crystal & symmetry & case & method & remark & ⁴⁷Ti hyperfine matrix eigenvalue with the smallest absolute value [MHz] & ⁴⁷Ti principal hyperfine coupling constant (intermediate in magnitude) [MHz] & principal titanium-47 hyperfine parameter of greatest magnitude [MHz] & core contribution to A_iso(⁴⁷Ti) [MHz] \\
\hline
rutile titania & P42/mnm & Mo on the Ti site, charge +1, spin 1/2, about Cs symmetry, nucleus: Ti with 6 O at 1.94 to 2.01 Å, 3.6 Å from the atom with the most spin, mean of 2 alike & HSE06 & hardly checked against measurements for such a metal; its structure isn't quite that of the measured centre & -3.18 & -3.20 & -4.66 & 0.70 \\